Simulation summary

At the DFT (PBEsol) level, the orthorhombic Sr3MgIn (001) surface (Cmcm) (t_film = 8.7 Å) shows an electron work function of 2.97 eV. According to r2SCAN+D3(BJ)-ATM, tetragonal Sr2PdIn2Sn4 (I4/mmm) has a mean atomic volume of 26.9 A^3/atom. According to PET-MAD-S 1.6 (machine-learned potential), orthorhombic SnPbGe5Se5Te2 (Imm2) (remark: doubtful: the cell and its end members may not have kept one structure) has an energy of mixing ΔE_mix (reference states: Sn2Ge5Se5Te2 and Pb2Ge5Se5Te2, both in space group Imm2) of 0.312 meV/atom. At the DFT (r2SCAN) level, the trigonal Pt2In3 (10-10) surface (P-3m1) (t_film = 11.8 Å) shows an electron work function of 4.61 eV. According to SOGGA11, a neutral Al-on-Ba antisite defect (Al_Ba) in tetragonal BaAu2GaAl (I-4m2) (25 atoms per supercell, pure elements as reference) (remark: doubtful: it includes the strain energy of another functional's geometry) has a formation energy of 2.53 eV. At the HISS level, the (10-10) surface of ScAl5N6 (P31m) (4.8 Å film) shows a computed E_g (direct) of 4.088 eV. At the DFT-LDA level, a neutral Y vacancy (6-fold site) in Y4GaN3 (P63/mmc) (48-atom cell, from the pure elements) (remark: doubtful: it includes the strain energy of another functional's geometry) shows a formation energy of 5.40 eV. At the r2SCAN+rVV10 level, a Mn substitutional on Sc (Mn_Sc) (next to 4 Ni, 1 Pd and 3 Zn) in rhombohedral Sc4PdNi2Zn (R-3m) (1 of 16 replaced) (remark: doubtful: it includes the strain energy of another functional's geometry) shows a substitution energy E_sub of 0.75 eV.